Calculated properties

Q: What does DFT (r2SCAN) give for Sc2Cu5Al5 (Pmmm)?
A: The product of resistivity and electron mean free path along the least favourable axis is 16.4 ×10⁻¹⁶ Ω m².

Q: What does r2SCAN+rVV10 give for AgPd2Te6 (C2/m)?
A: The product of resistivity and electron mean free path along the least favourable axis is 59.0 ×10⁻¹⁶ Ω m².

Task: estimate the DFT (r2SCAN) result for Cr5S8 (C2/m).
Answer: product of resistivity and electron mean free path along the least favourable axis 171 ×10⁻¹⁶ Ω m² and spin polarization of the current 100 %

Task: estimate the DFT (r2SCAN) result for Cr5Os (P4/mmm).
Answer: product of resistivity and electron mean free path along the least favourable axis 27.5 ×10⁻¹⁶ Ω m² and spin polarization of the current 10 %

Q: What does r2SCAN+rVV10 give for Tl2ScPaSe4 (P2/m)?
A: The product of resistivity and electron mean free path along the least favourable axis is 103 ×10⁻¹⁶ Ω m² and the spin polarization of the current is 76 %.

Q: What does DFT (r2SCAN) give for Ca2NiRhSn2 (Pmc21)?
A: The product of resistivity and electron mean free path along the least favourable axis is 30.8 ×10⁻¹⁶ Ω m².

Q: What does DFT (r2SCAN) give for Ta4MoIr5 (P4/mmm)?
A: The product of resistivity and electron mean free path along the least favourable axis is 10.1 ×10⁻¹⁶ Ω m².

Task: estimate the r2SCAN+rVV10 result for La4GeAs2 (I-42d).
Answer: product of resistivity and electron mean free path along the least favourable axis 27.4 ×10⁻¹⁶ Ω m²

Task: estimate the DFT (r2SCAN) result for Zr5Ru6Ga (Immm).
Answer: product of resistivity and electron mean free path along the least favourable axis 28.3 ×10⁻¹⁶ Ω m²

Task: estimate the DFT (r2SCAN) result for Sc4Nb2Ga3C3 (C2/c).
Answer: product of resistivity and electron mean free path along the least favourable axis 65.7 ×10⁻¹⁶ Ω m²

Task: estimate the DFT (r2SCAN) result for LaNiPtAl2 (P4/nmm).
Answer: product of resistivity and electron mean free path along the least favourable axis 29.3 ×10⁻¹⁶ Ω m²

Q: What does DFT (r2SCAN) give for V6FeRu5 (Immm)?
A: The product of resistivity and electron mean free path along the least favourable axis is 11.4 ×10⁻¹⁶ Ω m² and the spin polarization of the current is 14 %.